{"formula": "Mg3Rh2IrIn3", "sg": "P-62m, hexagonal", "xc": "r2SCAN meta-GGA", "volume [Å³/atom]": 17.4}